Formula  Symmetry  Functional  Remark  net magnetic moment μ [μB per atom]
PrPtSn  P-62m  r2SCAN  4f moments left out  0.00
O9Os2Rb2  P-1  r2SCAN  -  0.00
AlCaO6TiY  Pc  r2SCAN  -  0.00
N2TeZr2  C2/c  r2SCAN+rVV10  -  0.00
Zn2ZrTiN4  P1  HSEsol  -  0.00
Cd13Li2Sn2Te16  P-42m  r2SCAN+rVV10  -  0.00
AlGeNdO6Sr  R3  r2SCAN  4f moments left out  0.00
AlCu2Mg3  Fd-3m  r2SCAN  -  0.00